Computed values

amorphous Ga2O3, O atom (bonded to 3 Ga; 3.06 Å from the defect) at interstitial H (charge -1; as a hydroxyl; nearest metals Ga at 2.4 Å, Ga at 2.4 Å, Ga at 2.6 Å, Ga at 2.6 Å and Ga at 2.6 Å) by r2SCAN (remark: such values missed their lab check; a learned potential made the glass; metals trap two of the electrons; includes a lasting rearrangement of the glass) => nuclear quadrupole coupling constant C_Q of ¹⁷O 6.04 MHz, EFG asymmetry parameter η 0.41
amorphous multicomponent oxide with In, Ga and Zn cations in a mole ratio of 3:1:1, O atom (bonded to 1 In, 1 Ga and 2 Zn; 3.42 Å from the defect) at an O vacancy (charge 0; the missing O was bonded to 2 In and 2 Zn; nearest metals In at 1.6 Å, In at 1.8 Å, Zn at 2.3 Å, Zn at 2.5 Å and Zn at 3.2 Å) by r2SCAN (remark: such values missed their lab check; a learned potential made the glass; includes a lasting rearrangement of the glass) => nuclear quadrupole coupling constant C_Q of ¹⁷O -2.64 MHz, EFG asymmetry parameter η 0.81
amorphous multicomponent oxide with In, Ga and Zn cations in a mole ratio of 10:1:1, O atom (bonded to 4 In; 3.10 Å from the defect) at interstitial H (charge -1; as H on metal; nearest metals In at 1.7 Å, In at 2.0 Å, In at 3.1 Å, In at 3.5 Å and Ga at 3.7 Å) by LAK on r2SCAN geometries (remark: such values missed their lab check; a learned potential made the glass; usually not the lowest form at this charge; the sign means little, as η is near 1) => nuclear quadrupole coupling constant C_Q of ¹⁷O 1.13 MHz
amorphous multicomponent oxide with In, Ga and Zn cations in a mole ratio of 5:1:3, O atom (bonded to 2 In and 1 Ga; 2.03 Å from the defect) at interstitial H (charge +1; as a hydroxyl; nearest metals Zn at 2.6 Å, In at 2.6 Å, In at 2.7 Å, In at 2.7 Å and In at 2.8 Å) by HSE06 on r2SCAN geometries (remark: such values missed their lab check; a learned potential made the glass) => nuclear quadrupole coupling constant C_Q of ¹⁷O 5.09 MHz
amorphous indium zinc oxide with an atomic In:Zn ratio of 1:1, O atom (bonded to 3 In and 1 Zn at 1.94 to 2.42 Å), non-defective cell, melt-quench realization 5 by HSE06 on r2SCAN geometries (remark: such values missed their lab check; a learned potential made the glass) => nuclear quadrupole coupling constant C_Q of ¹⁷O 4.37 MHz
amorphous indium zinc oxide with an atomic In:Zn ratio of 1:2, O atom (neighbours Zn at 1.93 Å (which has 4 O), Zn at 1.97 Å (4 O), Zn at 1.97 Å (4 O), In at 2.20 Å (5 O); 2.74 Å from the defect) at an O vacancy (charge 0; the missing O was bonded to 2 In and 2 Zn; nearest metals Zn at 1.7 Å, In at 2.1 Å, In at 2.1 Å, Zn at 2.7 Å and Zn at 3.3 Å) by LAK on r2SCAN geometries (remark: such values missed their lab check; a learned potential made the glass; it may ionize in a larger cell; the sign means little, as η is near 1) => nuclear quadrupole coupling constant C_Q of ¹⁷O -1.92 MHz, EFG asymmetry parameter η 0.98
amorphous gallium zinc oxide with an atomic Ga:Zn ratio of 2:1, O atom (bonded to 2 Ga and 1 Zn; 3.35 Å from the defect) at interstitial H (charge +1; as a hydroxyl; nearest metals Zn at 2.4 Å, Ga at 2.4 Å, Ga at 2.6 Å, Zn at 2.6 Å and Ga at 2.8 Å) by LAK on r2SCAN geometries (remark: such values missed their lab check; a learned potential made the glass; includes a lasting rearrangement of the glass) => nuclear quadrupole coupling constant C_Q of ¹⁷O 4.99 MHz
amorphous indium zinc oxide with an atomic In:Zn ratio of 2:1, O atom (bonded to 4 In; 2.96 Å from the defect) at an O vacancy holding one H (charge +1; as H on metal; the missing O was bonded to 2 In and 2 Zn; nearest metals Zn at 2.2 Å, Zn at 2.3 Å, In at 2.3 Å, In at 2.6 Å and In at 3.0 Å) by LAK on r2SCAN geometries (remark: such values missed their lab check; a learned potential made the glass; the sign means little, as η is near 1) => nuclear quadrupole coupling constant C_Q of ¹⁷O 1.66 MHz
low-density amorphous InGaZnO4 (4.75 g/cm³), O atom (bonded to 2 In, 1 Ga and 1 Zn; 3.27 Å from the defect) at an O vacancy (charge 0; the missing O was bonded to 2 In and 1 Ga; nearest metals Ga at 1.4 Å, In at 2.0 Å, In at 2.0 Å, Ga at 3.1 Å and Zn at 3.1 Å) by r2SCAN (remark: such values missed their lab check; a learned potential made the glass) => nuclear quadrupole coupling constant C_Q of ¹⁷O 4.16 MHz, EFG asymmetry parameter η 0.37
amorphous indium gallium oxide with an atomic In:Ga ratio of 1:2, O atom (bonded to 1 In and 2 Ga; 2.96 Å from the defect) at an O vacancy holding one H (charge +1; as H on metal; the missing O was bonded to 1 In and 3 Ga; nearest metals Ga at 1.9 Å, Ga at 1.9 Å, Ga at 2.2 Å, In at 2.3 Å and Ga at 3.4 Å) by HSE06 on r2SCAN geometries (remark: such values missed their lab check; a learned potential made the glass; the sign means little, as η is near 1) => nuclear quadrupole coupling constant C_Q of ¹⁷O 4.73 MHz
amorphous multicomponent oxide with In, Ga and Zn cations in a mole ratio of 5:1:6, O atom (bonded to 2 In and 2 Zn; 3.09 Å from the defect) at an O vacancy (charge +2; the missing O was bonded to 4 Zn; nearest metals Zn at 2.5 Å, Zn at 2.6 Å, Zn at 2.6 Å, Zn at 2.9 Å and Zn at 3.0 Å) by LAK on r2SCAN geometries (remark: such values missed their lab check; a learned potential made the glass) => nuclear quadrupole coupling constant C_Q of ¹⁷O 4.29 MHz
amorphous In-Ga-Zn oxide (In:Ga:Zn = 1:2:1), O atom (bonded to 2 In, 1 Ga and 1 Zn; 2.60 Å from the defect) at an O vacancy holding two H (charge +2; as one H on metal and a hydroxyl; the missing O was bonded to 2 Ga and 1 Zn; nearest metals Ga at 1.7 Å, Zn at 2.1 Å, Ga at 2.9 Å, Ga at 3.1 Å and Zn at 3.3 Å) by LAK on r2SCAN geometries (remark: such values missed their lab check; a learned potential made the glass; includes a lasting rearrangement of the glass) => nuclear quadrupole coupling constant C_Q of ¹⁷O 3.30 MHz
amorphous gallium zinc oxide with an atomic Ga:Zn ratio of 5:1, O atom (bonded to 3 Ga; 2.73 Å from the defect) at an O vacancy (charge +2; the missing O was bonded to 3 Ga; nearest metals Ga at 1.8 Å, Ga at 1.9 Å, Ga at 2.6 Å, Ga at 3.2 Å and Ga at 3.3 Å) by LAK on r2SCAN geometries (remark: such values missed their lab check; a learned potential made the glass; includes a lasting rearrangement of the glass) => nuclear quadrupole coupling constant C_Q of ¹⁷O 5.05 MHz
amorphous multicomponent oxide with In, Ga and Zn cations in a mole ratio of 3:2:1, O atom (bonded to 2 In and 2 Zn; 3.90 Å from the defect) at interstitial H (charge +1; as a hydroxyl; nearest metals Ga at 2.4 Å, Zn at 2.7 Å, In at 2.7 Å, Ga at 2.8 Å and In at 3.2 Å) by LAK on r2SCAN geometries (remark: such values missed their lab check; a learned potential made the glass) => nuclear quadrupole coupling constant C_Q of ¹⁷O -1.47 MHz
amorphous multicomponent oxide with In, Ga and Zn cations in a mole ratio of 4:2:3, O atom (bonded to 3 In and 1 Zn; 2.56 Å from the defect) at an O vacancy with one H 2.2 Å away (charge -1; as H on metal; the missing O was bonded to 1 In, 1 Ga and 2 Zn; the metals nearest to the vacant site are Zn at 1.4 Å, Ga at 1.5 Å, Zn at 2.0 Å, In at 2.4 Å and Zn at 3.4 Å) by r2SCAN (remark: such values missed their lab check; a learned potential made the glass; it may ionize in a larger cell; metals trap two of the electrons, and in HSE06 such forms are almost never as stable as charge +1) => nuclear quadrupole coupling constant C_Q of ¹⁷O -3.23 MHz, EFG asymmetry parameter η 0.53
amorphous indium gallium oxide with an atomic In:Ga ratio of 1:5, O atom (bonded to 3 Ga; 2.45 Å from the defect) at an O vacancy with two H 4.0 and 5.8 Å away (charge +2; as one H on metal and a hydroxyl; the missing O was bonded to 3 Ga; the metals nearest to the vacant site are Ga at 2.1 Å, Ga at 2.2 Å, Ga at 2.6 Å, Ga at 2.8 Å and Ga at 3.0 Å) by LAK on r2SCAN geometries (remark: such values missed their lab check; a learned potential made the glass; includes a lasting rearrangement of the glass) => nuclear quadrupole coupling constant C_Q of ¹⁷O 5.18 MHz
amorphous In2O3, O atom (bonded to 4 In; 3.78 Å from the defect) at two interstitial H from a split H2 (charge 0; as one H on metal and a hydroxyl; the metals nearest to either H are In at 1.7 Å, In at 2.7 Å, In at 2.8 Å, In at 2.9 Å and In at 3.2 Å) by LAK on r2SCAN geometries (remark: such values missed their lab check; a learned potential made the glass; includes a lasting rearrangement of the glass) => nuclear quadrupole coupling constant C_Q of ¹⁷O 1.13 MHz
amorphous multicomponent oxide with In, Ga and Zn cations in a mole ratio of 1:4:1, O atom (bonded to 1 In, 1 Ga and 1 Zn at 1.80 to 2.12 Å), non-defective cell, melt-quench realization 3 by r2SCAN (remark: such values missed their lab check; a learned potential made the glass) => nuclear quadrupole coupling constant C_Q of ¹⁷O 5.46 MHz, EFG asymmetry parameter η 0.42
amorphous multicomponent oxide with In, Ga and Zn cations in a mole ratio of 2:3:1, O atom (neighbours Ga at 1.81 Å (which has 4 O), Ga at 1.86 Å (4 O), In at 2.12 Å (6 O); 2.06 Å from the defect) at an O vacancy (charge +2; the missing O was bonded to 1 In and 2 Ga; nearest metals Ga at 2.3 Å, Ga at 2.4 Å, In at 2.6 Å, Zn at 2.8 Å and Ga at 3.1 Å) by HSE06 on r2SCAN geometries (remark: such values missed their lab check; a learned potential made the glass; includes a lasting rearrangement of the glass) => nuclear quadrupole coupling constant C_Q of ¹⁷O 5.24 MHz, EFG asymmetry parameter η 0.50
amorphous indium gallium oxide with an atomic In:Ga ratio of 3:1, O atom (bonded to 4 In at 2.12 to 2.38 Å), non-defective cell, melt-quench realization 8 by HSE06 on r2SCAN geometries (remark: such values missed their lab check; a learned potential made the glass) => nuclear quadrupole coupling constant C_Q of ¹⁷O -3.06 MHz
amorphous indium gallium oxide with an atomic In:Ga ratio of 1:1, O atom (bonded to 1 In and 2 Ga; 3.10 Å from the defect) at an O vacancy (charge +2; the missing O was bonded to 1 In and 2 Ga; nearest metals Ga at 1.9 Å, Ga at 2.1 Å, In at 2.4 Å, In at 3.4 Å and In at 3.6 Å) by LAK on r2SCAN geometries (remark: such values missed their lab check; a learned potential made the glass) => nuclear quadrupole coupling constant C_Q of ¹⁷O 4.53 MHz
amorphous gallium zinc oxide with an atomic Ga:Zn ratio of 1:5, O atom (bonded to 4 Zn; 3.42 Å from the defect) at interstitial H (charge +1; as a hydroxyl; nearest metals Zn at 2.3 Å, Zn at 2.4 Å, Zn at 2.4 Å, Ga at 2.6 Å and Zn at 3.1 Å) by r2SCAN (remark: such values missed their lab check; a learned potential made the glass; includes a lasting rearrangement of the glass) => nuclear quadrupole coupling constant C_Q of ¹⁷O -1.74 MHz, EFG asymmetry parameter η 0.78
amorphous In-Ga-Zn oxide (In:Ga:Zn = 1:3:6), O atom (bonded to 4 Zn at 1.95 to 2.11 Å), defect-free, quenched sample 6 by r2SCAN (remark: such values missed their lab check; a learned potential made the glass) => nuclear quadrupole coupling constant C_Q of ¹⁷O 3.48 MHz, EFG asymmetry parameter η 0.30
amorphous In-Ga oxide (In:Ga = 2:1), O atom (bonded to 3 In; 3.55 Å from the defect) at an O vacancy with one H 2.6 Å away (charge -1; as H on metal; the missing O was bonded to 3 In and 1 Ga; the metals nearest to the vacant site are In at 1.7 Å, Ga at 2.2 Å, In at 2.2 Å, Ga at 2.5 Å and Ga at 3.5 Å) by LAK on r2SCAN geometries (remark: such values missed their lab check; a learned potential made the glass; metals trap two of the electrons, and in HSE06 such forms are almost never as stable as charge +1; the sign means little, as η is near 1) => nuclear quadrupole coupling constant C_Q of ¹⁷O 2.99 MHz
amorphous gallium zinc oxide with an atomic Ga:Zn ratio of 1:2, O atom (bonded to 2 Ga and 1 Zn; 3.92 Å from the defect) at interstitial H (charge -1; as a hydroxyl; nearest metals Zn at 2.4 Å, Zn at 2.5 Å, Zn at 2.6 Å, Zn at 2.6 Å and Ga at 3.2 Å) by r2SCAN (remark: such values missed their lab check; a learned potential made the glass; metals trap two of the electrons, and in HSE06 such forms are almost never as stable as charge +1; includes a lasting rearrangement of the glass) => nuclear quadrupole coupling constant C_Q of ¹⁷O 5.71 MHz, EFG asymmetry parameter η 0.10
amorphous In-Ga-Zn oxide (In:Ga:Zn = 2:1:3), O atom (bonded to 2 In, 1 Ga and 1 Zn; 2.76 Å from the defect) at an O vacancy (charge 0; the missing O was bonded to 2 In and 2 Zn; nearest metals In at 1.6 Å, Zn at 1.8 Å, In at 2.3 Å, Zn at 2.5 Å and Zn at 3.4 Å) by HSE06 on r2SCAN geometries (remark: such values missed their lab check; a learned potential made the glass) => nuclear quadrupole coupling constant C_Q of ¹⁷O -2.49 MHz
amorphous multicomponent oxide with In, Ga and Zn cations in a mole ratio of 1:1:4, O atom (bonded to 1 Ga and 3 Zn; 2.44 Å from the defect) at an O vacancy holding one H (charge +1; as H on metal; the missing O was bonded to 2 In and 2 Zn; nearest metals In at 1.9 Å, Zn at 2.0 Å, Zn at 2.2 Å, In at 3.0 Å and Ga at 3.0 Å) by LAK on r2SCAN geometries (remark: such values missed their lab check; a learned potential made the glass; the sign means little, as η is near 1) => nuclear quadrupole coupling constant C_Q of ¹⁷O 2.90 MHz
amorphous multicomponent oxide with In, Ga and Zn cations in a mole ratio of 4:1:1, O atom (bonded to 1 In, 1 Ga and 1 Zn; 2.80 Å from the defect) at an O vacancy holding two H (charge +2; as one H on metal and a hydroxyl; the missing O was bonded to 4 In; nearest metals In at 2.1 Å, In at 2.3 Å, In at 2.5 Å, In at 2.6 Å and Ga at 3.3 Å) by r2SCAN (remark: such values missed their lab check; a learned potential made the glass) => nuclear quadrupole coupling constant C_Q of ¹⁷O 4.59 MHz, EFG asymmetry parameter η 0.65
amorphous indium zinc oxide with an atomic In:Zn ratio of 5:1, O atom (bonded to 2 In and 2 Zn; 2.90 Å from the defect) at an O vacancy (charge +2; the missing O was bonded to 1 In and 2 Zn; nearest metals In at 2.2 Å, Zn at 2.3 Å, Zn at 2.5 Å, In at 3.2 Å and In at 3.7 Å) by r2SCAN (remark: such values missed their lab check; a learned potential made the glass) => nuclear quadrupole coupling constant C_Q of ¹⁷O 2.82 MHz, EFG asymmetry parameter η 0.08
amorphous indium zinc oxide with an atomic In:Zn ratio of 1:3, O atom (bonded to 1 In and 3 Zn; 3.45 Å from the defect) at an O vacancy (charge 0; the missing O was bonded to 1 In and 3 Zn; nearest metals In at 1.7 Å, Zn at 1.8 Å, Zn at 2.1 Å, Zn at 2.5 Å and In at 3.3 Å) by HSE06 on r2SCAN geometries (remark: such values missed their lab check; a learned potential made the glass; it may ionize in a larger cell) => nuclear quadrupole coupling constant C_Q of ¹⁷O 2.29 MHz
amorphous Ga-Zn oxide (Ga:Zn = 1:1), O atom (bonded to 1 Ga and 2 Zn; 3.85 Å from the defect) at interstitial H (charge +1; as a hydroxyl; nearest metals Ga at 2.4 Å, Zn at 2.6 Å, Ga at 3.2 Å, Zn at 3.4 Å and Zn at 3.6 Å) by HSE06 on r2SCAN geometries (remark: such values missed their lab check; a learned potential made the glass; includes a lasting rearrangement of the glass) => nuclear quadrupole coupling constant C_Q of ¹⁷O 5.01 MHz